bare germanium (001) surface with a 2×1 reconstruction, band of the antisymmetric P-H stretch of PH2 bonded to Ge (one mode per cell) at the reacting site after the step PH3(g) → PH2* + H* (at the two atoms of one dimer (bare Ge and bare Ge)), 2.6 nm² cell | r2SCAN+rVV10 (remark: not checked against measurements; the product may have lower forms) | per-cell infrared absorption intensity for light polarized normal to the surface 2.6 km/mol
hydrogen interstitial in low-density a-InGaZnO$_4$ with a density of 5.53 g cm⁻³, mean over samples | r2SCAN + transition-state theory (remark: a learned potential made the glass; the activation energy is too high, to judge by measurements) | log10 D (cm²/s) at 100 °C, E$_F$ at the CBM, with trapping in charge state -1 -18.2 | log10 D (cm²/s) at 200 °C, E$_F$ at the CBM, with trapping in charge state -1 -14.8 | log10 D (cm²/s) at 300 °C, E$_F$ at the CBM, with trapping in charge state -1 -12.5
titanium nitride (TiN) [Fm$\bar{3}$m], Be$_{i}$ defect | DFT-r2SCAN | QTAIM atomic charge q(Be) 1.65 e | magnetic moment on the Be atom 0 μB | V$_{rel}$ 8.4 Å³ | minimum Be-N distance 1.70 Å | minimum Be-Ti distance 2.14 Å
pre-reaction complex of the gas-phase ligand exchange WH$_3$Br$_2$ + AlH$_3$ → WH$_4$Br + AlH$_2$Br, doublet | ωB97X-D3(BJ) | entropy with respect to the infinitely separated reactants (298 K, 1 bar) -151.6 J/(mol K) | bond length d_W–Al of the additional bond between the two reacting species 2.70 Å | MBO(W–Al) for the additional bond between reactants 1 and 2 0.51 | bond length d_H–Al of the additional bond between the two reacting species 1.74 Å | MBO(H–Al) for the additional bond between reactants 1 and 2 0.38 | overall charge on the first reactant's atoms by Hirshfeld (stockholder) partitioning -0.02 e
oxygen vacancy in amorphous In–Sn–Zn–O (In:Sn:Zn = 3:1:2), mean over sites, Fermi level at the conduction band minimum, against ½O2 | DFT-HSE06 (remark: a learned potential made the glass; not checked against measurements; some of its traps are shallow in r2SCAN, and may ionise in a larger cell; at some sites another trap is over 1 eV lower) | energy of formation for charge state 0 3.15 eV
Mo$_3$Al [Pm$\bar{3}$n], C$_{i}$ defect, most stable site, C next to 4 Mo and 2 Al, C taken from diamond | r2SCAN+rVV10 on rescaled r2SCAN geometries (remark: not checked against measurements) | solution energy without ZPE correction 2.61 eV
sinoite (disilicon dinitride oxide), Zn$_{i}$ diffusion, path: the lowest for long-range travel along one line, charge +2 | DFT-r2SCAN (remark: not checked against measurements) | E$_{mig}$ 0.65 eV | pressure derivative of the migration barrier, dE_m/dP 12.6 Å³ | slope of migration energy vs. tensile biaxial strain in the (001) plane -176 meV/% | change in migration barrier per unit tensile strain, uniaxial stress along [100] 14 meV/%
Si(100)-(2×1) with two Cl atoms per dimer, one at each end, C atom (in CH4Al; bonded to 3 H and Al) of reacted AlHMe2 (split into CH4AlCl (with Cl from the slab, on Cl) and CH3 (on Si)), coverage 0.85 per nm² | r2SCAN on r2SCAN+rVV10 geometries (remark: other products may be lower) | initial-state Bader charge of C (no core hole) -0.70 e | Bader charge of C with the core hole (hole charge included) -1.33 e | adsorbate's uptake of Bader electrons in response to core ionisation (overstates the charge transfer) 0.16
polar orthorhombic ZrO$_2$ (space group Pca2_1) with 6.25% of the cations replaced by Al and 3.12% of the anions replaced by Cl, stress-free, one quasi-random Zr30Al2O62Cl2 cell | r2SCAN+rVV10 | average volume per cation 34.39 Å³ | average anion off-centering along the polar direction, relative to the fluorite sites 0.232 Å
monoclinic HfO2 [P21/c], Ti on Hf's site next to interstitial N, net spin 0 μB at charge +3 and 1 μB at charge +2, in a metastable form at charge +2 | DD-r2SCAN (remark: it has rearranged away from the named sites; the host also self-traps holes; such barriers missed their lab check, and real ones can be far lower) | classical hole-capture energy barrier from the crossing of the configuration-coordinate curves, initial charge +2 1.59 eV | non-radiative hole-capture barrier by Marcus theory, starting from charge state +2 1.31 eV
pre-reaction complex of the gas-phase ligand exchange AlF$_3$ + GeH$_4$ → AlHF$_2$ + GeH$_3$F, singlet | r2SCAN-D4//ωB97X-D3(BJ) (remark: not checked against measurements) | enthalpy minus the summed enthalpies of the isolated reactants, all at 298 K -36.9 kJ mol⁻¹
Te substituting for S beside an empty S site in the other S sublayer of an unsupported 2H-MoS$_2$ monolayer | dielectric-dependent range-separated hybrid r2SCAN | equilibrium charge state at midgap 0.00 e | highest thermodynamically stable charge state 1 e | minimum stable charge state -1 e
diamond (space group Fd-3m) doped with 3.12 at.% substitutional boron on carbon sites (5.5×10²¹ atoms/cm³), periodic array of neutral dopants, at the undoped r2SCAN lattice, no spin-orbit coupling | LAK on r2SCAN geometries (remark: not checked against measurements) | E$_V$ − E$_F$ (undoped host with the same number of holes in jellium) 0.832 eV
clean (100) facet of ZrN, ordered monolayer of the thiol C10H5F17S (R-SH → RS* + ½ H2, R = 1H,1H,2H,2H-perfluorodecyl), 2.73 molecules per nm², 2 per cell | r2SCAN+rVV10 on rev-vdW-DF2 geometries (remark: this kind of calculation missed its lab check; such changes were mostly too negative) | overlayer-induced change in work function ΔW 1.14 eV
HfO$_2$/GaN(0001) interface with a nearby nitrogen vacancy, 1.5 Å into the GaN from interface 1, the Ga face, (0001), of GaN against HfO2, at a site bonded to 4 Ga, Fermi level at the VBM of GaN, against N2 molecules | DFT-r2SCAN (remark: one site in one model; not converged with the cell's size; not checked against measurements) | formation energy for a defect charge of -2 9.19 eV | formation energy for a defect charge of -3 12.34 eV
alpha-gallium nitride, F$_{N}$-Mn$_{Ga}$, charge +2, spin 2, about Cs symmetry, nucleus: Ga with 4 N at 1.93 to 1.98 Å, 3.13 Å from the atom with the most spin, mean of 2 alike | DFT-HSE06 | ⁶⁹Ga quadrupolar coupling constant C$_Q$ 13.1 MHz | EFG asymmetry parameter η 0.85 | spin density integrated over the atom's Voronoi cell 0.002 electrons | site-projected net spin of s character (PAW sphere) 0.002 electrons
Al3Sc [Pm-3m], Br trapped at a vacancy of Al, Br next to 4 Sc and 8 Al, including the vacancy's formation, Br taken from HBr with release of H2, removed Al referred to the pure element | DFT-r2SCAN (remark: not checked against measurements) | solution energy without ZPE correction 2.62 eV | zero-point-corrected energy of solution ΔE$_{sol}$ 2.61 eV
Mo(321) precovered with 10.8 H per nm², with adsorbed Mo(N(CH$_3$)$_2$)4, 1.67 nm² cell | rev-vdW-DF2 (remark: this method missed its lab check on clean surfaces; an adsorbed state may be short-lived) | shift in adsorption energy vs. the clean surface (positive if weaker) 1.40 eV
N$_2$O on fluorinated cubic bixbyite Y$_2$O$_3$(111) with F_br at 3.1 nm⁻², coverage 0.52 per nm², intact | r2SCAN+rVV10 (remark: not checked against measurements) | energy of adsorption, negative when adsorption is favorable -0.46 eV
reaction Ru(EtCp)* + O* → Ru(cyclo[C(CHCH3)CHCHCHCH])* + OH* on Ru(0001) | harmonic transition-state theory on optB88-vdW//rev-vdW-DF2 (remark: the same calculation in rev-vdW-DF2 missed its lab check on barriers; an adsorbate's ring lies on the surface, and has nearly left its metal; the barrier may be too low, as DFT didn't follow the whole path) | log10 of the reverse reaction rate per site in s⁻¹ at unit coverages and 300 °C 7.5
bond-breaking step N2H4* → NH2NH* + hydrogen adatom on iridium (111) with a preadsorbed CO density of 7.8 nm⁻², 1.03 nm² of surface per periodic cell | rev-vdW-DF2 (remark: the layer rearranges into a higher form than its reference, and a lower one may exist) | transition-state N–H bond length for the bond being broken 1.52 Å | ν‡ (magnitude of the imaginary frequency, fixed slab) 914 cm-1 | Bader charge on the adsorbate in the transition state (net) 0.07 e | ZPE correction to E$_a$,fwd -0.21 eV
bare (010) face of beta-Ga$_2$O$_3$, surface Ga atom (bonded to 3 O, and to I of the adsorbate; 0.1 Å below the adsorbate-free surface's top heavy atom; one of 2 alike) beside reacted SiH2I2 (split into SiH2 (on O) and 2 × I (on Ga)), coverage 0.73 per nm² | PBEsol ΔSCF on r2SCAN+rVV10 geometries (remark: its lab check passed, but had no case like this; the surface is metastable, as it has a lower form; other products may be lower) | binding energy offset of the gallium 2p3/2 photoemission peak from the substrate's own peak 0.44 eV
reaction NiCp(NO)* → Ni(Cp)* + NO* on Ni-terminated δ-Ni2Si(100) (axes b < a < c) precovered with 5.7 CH3 per nm², 1.05 nm² cell | RPBE//rev-vdW-DF2 (remark: the layer rearranges into a higher form than its reference, and a lower one may exist; DFT didn't follow the whole path; it binds differently on the clean surface) | transition-state energy relative to that on the clean surface, both referenced to the gas phase 1.85 eV
amorphous HfO$_2$/amorphous In$_3$GaZn$_2$O$_8$ heterostructure, O atom (bonded to 1 O at 1.47 Å and 2 Hf at 2.16 to 2.20 Å; bonded to the added O; 0.1 Å into the amorphous HfO2 from the interface) at interstitial O (charge 0; 0.4 Å into the amorphous In3GaZn2O8 from the interface) in a stack | PBEsol ΔSCF on HSE06 geometries (remark: atoms' shifts narrowly missed their lab check; one small model of the interface) | O 1s core-level shift relative to the same atom in the defect-free structure 2.16 eV | O 1s initial-state shift referenced to the same atom without the defect 2.05 eV | final-state contribution to the O 1s core-level shift relative to the same atom without the defect 0.11 eV
amorphous oxide with a metal composition of In:Ga:Zn = 2:1:3, O atom (bonded to 2 In and 2 Zn; 3.34 Å from the defect) at an O vacancy holding two H (charge +2; as one H on metal and a hydroxyl; the missing O was bonded to 4 In; nearest metals In at 2.2 Å, In at 2.2 Å, In at 2.5 Å, Zn at 3.0 Å and In at 3.1 Å) | DFT-r2SCAN (remark: not checked against measurements; a learned potential made the glass; includes a lasting rearrangement of the glass; without the cell's charged background, about 0.2 eV higher per unit of positive charge; with the core hole its sign may differ) | initial-state oxygen 1s core-electron binding energy minus its mean value in the film without defects -0.05 eV | initial-state O 1s core-level shift (CLS) from the same atom's binding energy in the pristine structure 0.04 eV
amorphous oxide with a metal composition of In:Ga:Zn = 1:2:1, O atom (bonded to 1 In, 1 Ga and 1 Zn; 2.95 Å from the defect) at interstitial H (charge +1; as a hydroxyl; nearest metals Ga at 2.4 Å, Ga at 2.5 Å, Zn at 2.9 Å, In at 3.1 Å and Ga at 3.2 Å) | LAK on r2SCAN geometries (remark: such values missed their lab check; a learned potential made the glass; the sign means little, as η is near 1) | ¹⁷O quadrupolar coupling constant C_Q 4.69 MHz
bare (110) face of GaAs, surface Ga atom (bonded to 3 As, and to C of the adsorbate; 0.1 Å below the adsorbate-free surface's top heavy atom) beside the adsorbed product of the step AlMe3 → AlMe2* + Me*, coverage 0.74 per nm² | r2SCAN on r2SCAN+rVV10 geometries (remark: the product may have lower forms) | initial-state Bader charge of Ga (no core hole) 0.90 e | Bader charge of Ga with the core hole (hole charge included) 0.89 e
amorphous Ga-Zn oxide (Ga:Zn = 5:1), O atom (bonded to 3 Ga; to 3 Ga and 1 Zn without the defect; 2.03 Å from the defect) at an O vacancy (charge 0; the missing O was bonded to 3 Ga; nearest metals Ga at 1.5 Å, Ga at 1.7 Å, Ga at 2.4 Å, Ga at 3.1 Å and Ga at 3.4 Å) | DFT-r2SCAN (remark: such values missed their lab check; a learned potential made the glass) | ¹⁷O quadrupolar coupling constant C_Q 5.42 MHz | EFG asymmetry parameter η 0.48
protolytic ligand substitution of IrCl3(g) with CH3CH(CH3)OH(g) that produces Ir(CH3CH(CH3)O)Cl2(g) and releases HCl(g) | collision-limit rate theory on PBE0-D3(BJ)//ωB97X-D3(BJ) (remark: the same calculation in ωB97M-V missed its lab check on rates; no saddle was found, and the real rate may be far lower; needs a change of spin, so may be far slower; the pair may be trapped as a complex; strong spin-orbit coupling is left out) | base-10 logarithm of an upper bound to the singlet-path bimolecular rate constant in cm³ molecule⁻¹ s⁻¹ at 100 °C in the high-pressure limit -14.6 | base-10 logarithm of an upper bound to the singlet-path bimolecular rate constant in cm³ molecule⁻¹ s⁻¹ at 200 °C in the high-pressure limit -14.1 | base-10 logarithm of an upper bound to the singlet-path bimolecular rate constant in cm³ molecule⁻¹ s⁻¹ at 300 °C in the high-pressure limit -13.7 | base-10 logarithm of an upper bound to the singlet-path bimolecular rate constant in cm³ molecule⁻¹ s⁻¹ at 400 °C in the high-pressure limit -13.5
conversion of 5 gaseous Mo(CO)6, 3 gaseous SiHCl3 and 3 gaseous H2 into solid Mo5Si3, 30 gaseous CO and 9 gaseous HCl | optB88-vdW//rev-vdW-DF2 (remark: this method missed its lab check, putting depositions too far uphill) | electronic energy of reaction 29.81 eV | ΔG$_{rxn}$ (200 °C, each gas at 1 bar) 9.04 eV | ΔG$_{rxn}$ (300 °C, each gas at 1 bar) 5.07 eV | ΔG$_{rxn}$ (400 °C, each gas at 1 bar) 1.15 eV
gas-phase ligand exchange Ti(CH3)2Cp2 + AlH3 → TiH(CH3)2Cp + AlH2Cp | PBE0-D3(BJ)//ωB97X-D3(BJ) (remark: not checked against measurements) | ΔH of reaction at 298 K 80.7 kJ mol⁻¹
fluorinated monoclinic ZrO2(-111), with 18.0 F per nm², ligand transfer F* + SiCl4 → Cl* + SiFCl3, which hands Cl to a top Zr atom (originally bonded to 5 F and 3 O; already with 1 Cl in place of as many F), 1.33 nm² cell | HSE06-D3(BJ)//r2SCAN+rVV10 (remark: not checked against measurements; the starting surface has a lower form; the surface is metastable, as it has a lower form) | ΔE$_{ads}$ before reaction (negative if bound) -0.59 eV | reaction energy to the adsorbed products, referenced to the separated reactants, excluding desorption 0.01 eV | reaction energy ΔE = E(separated products) − E(separated reactants), lowest-energy surface structure found -0.12 eV